DFT results

reaction Ni(acac)2(g) + 1/2 (CH3)3CNH2(g) → Ni(s) + 2 Hacac(g) + 3/4 C2H4(g) + 1/2 HCN(g), Hacac: acetylacetone (enol), acac: acetylacetonate by RPBE//rev-vdW-DF2 (remark: this method missed its lab check, putting depositions too far uphill) -> electronic reaction energy 1.13 eV, reaction free energy with each gas at 1 bar (200 °C) -0.53 eV, reaction free energy with each gas at 1 bar (300 °C) -0.84 eV, reaction free energy with each gas at 1 bar (400 °C) -1.13 eV